DFT results

r²SCAN+D3(BJ) gives HfZr₂Se₆ (P3̄1c, No. 163) ((0001) in-plane biaxial strain of +1%) a CBM effective mass of 0.56 mₑ. Measurements on unstrained CdS (phase not stated) find an electron mass of 0.204 m_e (300 K, zincblende and wurtzite not distinguished). LDA gives CdS (R3m, No. 160) (-3% axial strain in the [11̄00] direction) a CBM effective mass of 0.12 mₑ. TASK predicts that CsBiSSe (R3m, No. 160) ((0001) in-plane biaxial strain of +0.8%) has a CBM effective mass of 0.28 mₑ. Experimentally, unstrained SnO2 (P42/mnm) has an electron mass of 0.3 m_e (density-of-states). r²SCAN predicts that rutile SnO₂ ((100) in-plane biaxial strain of -3%) has a CBM effective mass of 0.24 mₑ. r²SCAN predicts that ordered Sn₀.₅Si₀.₅O₂ (P312, No. 149) has a CBM effective mass of 0.62 mₑ. HSE06 predicts that Tl₄F₃Br (Pmmm, No. 47) has a CBM effective mass of 0.38 mₑ. PBEsol gives PbMgSe₂ (Pmc2₁, No. 26) a CBM effective mass of 0.50 mₑ. HSE12 gives Sn4AtI7 (Cm) (on the lattice of Pb4AtI7) a CBM effective mass of 0.33 mₑ. rSCAN gives Ru4Si3Ge (R3) (remark: doubtful: the gap is so narrow that the bands may be inverted) a CBM effective mass of 1.13 mₑ. rVV10 gives C₂I₄O₂Pt₂ (C2/c, No. 15) (remark: doubtful) a CBM effective mass of 1.39 mₑ. LDA gives C₇H₃F₂As (P2₁/m, No. 11) a CBM effective mass of 2.78 mₑ. MVS predicts that ordered Sn₀.₅Ge₂.₅N₄ (F4̄3m, No. 216) has a CBM effective mass of 0.22 mₑ. WC gives ScInPbCl₆ (P312, No. 149) (remark: doubtful) a CBM effective mass of 2.76 mₑ. r²SCAN predicts that Sc₃InAlN₅ (R3m, No. 160) ((101̄0) plane strained biaxially by +1.5%, remaining dimensions unchanged) (remark: doubtful) has a CBM effective mass of 0.50 mₑ. AM05 gives LiAgIn₂Se₄ (I4̄, No. 82) ((100) plane strained biaxially by +2%, remaining dimensions unchanged) a CBM effective mass of 0.13 mₑ. r²SCAN gives ordered Ta₁.₅Nb₀.₅O₅ (Cm, No. 8) ((001) plane strained biaxially by +1.6%, remaining dimensions unchanged) (remark: doubtful) a CBM effective mass of 0.48 mₑ. HSE06+D3 gives C₂H₆Se₆ (P2₁/c, No. 14) (-1% axial strain in the [010] direction) a CBM effective mass of 1.81 mₑ. OFR2 gives Tl2TeCl4Br2 (I4/mmm) a CBM effective mass of 0.47 mₑ. rSCAN gives Cd2As2O7 (P-1) a CBM effective mass of 0.30 mₑ. PBEsol predicts that Ta4Fe2NiPdSn4 (I-4) has a CBM effective mass of 0.82 mₑ. v2-sregTM predicts that Cs₂NaMnH₆ (P3̄m1, No. 164) has a CBM effective mass of 1.66 mₑ. rev-vdW-DF2 gives Ac₂SiI₂ (P3̄m1, No. 164) ((0001) in-plane biaxial strain of +1%) a CBM effective mass of 0.30 mₑ. r²SCAN+D3(BJ) predicts that YTaS₄ (P2/m, No. 10) has a CBM effective mass of 0.43 mₑ. HSE06 predicts that Na₂SnBrI₃ (I4mm, No. 107) has a CBM effective mass of 0.17 mₑ.